Simulation summary

Calculations on the Ru2Pt (010) surface (No. 71) (7.6 Å film) with r²SCAN yield a surface energy of 3.1 J/m². Calculations on the InNbO4 (001) surface (No. 13) (5.2 Å film) with MACE-MPA-0 (machine-learned potential) yield a surface energy of 1.0 J/m².